Simulation summary

Calculations on the (10-1) surface plane of monoclinic BeGa2I4 (space group P21, no. 4) (against: Si) with band alignment (HSE06, as a correction to r2SCAN+rVV10) yield a barrier for electrons from silicon by HSE06 at the most stable face of 1.56 eV, a barrier for holes from silicon by HSE06 at the most stable face of 0.27 eV and a limiting barrier from silicon by HSE06 of 0.27 eV.